According to LAK on r²SCAN geometries, an O atom (bonded to 3 In and 1 Ga; to 2 In and 1 Ga without the defect; 3.55 Å from the defect) at interstitial H (charge +1; as a hydroxyl; nearest metals In at 2.7 Å, Ga at 2.7 Å, In at 2.7 Å, Ga at 2.8 Å and In at 2.9 Å) in amorphous indium gallium oxide with an atomic In:Ga ratio of 1:1 (remark: such values missed their lab check; a learned potential made the glass; includes a lasting rearrangement of the glass) has a quadrupole coupling C_Q of ¹⁷O of -2.16 MHz. At the PBEsol on HSE06 geometries level, C on N's site next to interstitial H in wurtzite AlN [P63mc] (charge +1, spin 1/2, about Cs symmetry, nucleus: Al with 3 N at 1.84 to 1.85 Å and 1 C at 2.22 Å, 2.22 Å from the atom with the most spin) (remark: the isotropic part lacks core polarization) shows an isotropic ²⁷Al hyperfine coupling a of -12.9 MHz and an axial ²⁷Al hyperfine coupling b (A∥ = a + 2b) of 8.02 MHz. According to CCSD(T)//ωB97X-D3(BJ), the gas-phase ion-pair formation e⁻ + SnH2(NMe2) → SnH2⁺ (as loosely held pieces) + NMe2⁻ + e⁻ (remark: not checked against measurements) has a thermochemical threshold energy at 0 K of 8.85 eV. At the HSE level, V_O defect in the interface region of a-HfO₂ on a-InGa₃Zn₂O₈ (z = 4.1 Å into a-InGa₃Zn₂O₈ (z = 0 at interface 1), bonding neighbors: 1 Ga, 2 In) (remark: one site in one model; one charge is only metastable; the glass itself may hold the carrier; a nearby site is lower; a lower structure may be missing; this method missed its lab check) shows a transition level above valence band of amorphous InGa3Zn2O8 (+2/+1) of 3.19 eV, a transition level below conduction band of amorphous InGa3Zn2O8 (+2/+1) of -0.33 eV, a transition level above valence band of amorphous HfO2 (+2/+1) of 2.75 eV, a transition level below conduction band of amorphous HfO2 (+2/+1) of 2.81 eV, a transition level above valence band of amorphous InGa3Zn2O8 (+2/0) of 2.97 eV and a transition level below conduction band of amorphous InGa3Zn2O8 (+2/0) of -0.11 eV. At the transition-state theory on rev-vdW-DF2//r²SCAN+rVV10 level, the reaction HfCl4 → HfCl3* + Cl* at a full inhibitor layer of bis(dimethylamino)dimethylsilane (bound by SiMe2(NMe2)2 → SiC4H12N* + C2H6N*; 1.1 per nm²) on clean (100)-oriented TiN surface (1.78 nm² surface unit cell, gas-phase pressure of 10 Pa) (remark: not checked against measurements; its electronic state is in doubt; with estimated vibrations) shows a Arrhenius activation energy of the reaction from the adsorbed state (250 °C) of 0.69 eV, a log10 of the rate constant of the reaction from the adsorbed state in s⁻¹ (250 °C) of 6.4 and a log10 of the forward rate per site in s⁻¹, ignoring the reverse reaction (250 °C) of 4.1. According to HISS, missing N atom near the interface of a Si₂N₂O film on Si(001) (3-coordinated site (all Si) in amorphous Si₂N₂O, 3.2 Å away from interface 2) (remark: one site in one model; the same calculation in HSE06 missed its lab check) has a transition level above valence band of Si (+1/-1) of 1.33 eV. According to rev-vdW-DF2, MoCl5 adsorbed on Si-terminated tetragonal MoSi2(112) precovered with 16.9 Si per nm² (1.24 nm² cell) (remark: the surface itself rearranges; the layer rearranges into a lower form than its reference; the layer has a lower arrangement that the search missed) has a net Bader charge on the adsorbate of -1.71 e, a work function change on adsorption of 0.76 eV and a highest harmonic wavenumber of the adsorbate of 353 cm-1. According to a collision-limit estimate on ωB97M-V//PBE0-D3(BJ), the gas-phase reaction CoH(CO)4 → Co(CO)4 + H (remark: not checked against measurements; unsure, as CCSD(T) disagrees) has a log10 of an upper bound on the high-pressure rate constant in s⁻¹ (200 °C) of -10.4, a log10 of an upper bound on the high-pressure rate constant in s⁻¹ (300 °C) of -5.6 and a log10 of an upper bound on the high-pressure rate constant in s⁻¹ (400 °C) of -2.2.